Calculated properties

Substitutional silicon on the hafnium site in baddeleyite-type hafnium oxide (N↑ − N↓ equivalent to 1 μB at q = -1 and 0 μB at q = -2) was studied in HSE06 + one-dimensional multiphonon theory (remark: such values missed their lab check badly, and real capture can be far faster), where its direct multiphonon electron capture cross-section at 300 K, charge state -1 equals 1.5e-16 cm², its direct multiphonon electron capture cross-section at 150 K, charge state -1 equals 3.6e-17 cm², its direct multiphonon electron capture cross-section at 450 K, charge state -1 equals 2.9e-16 cm², its electron capture coefficient C_n at 300 K by direct multiphonon capture, initial charge state -1 equals 1.4e-09 cm³/s and its thermal activation energy of σ_n near 300 K, electron capture at q = -1 equals 0.05 eV.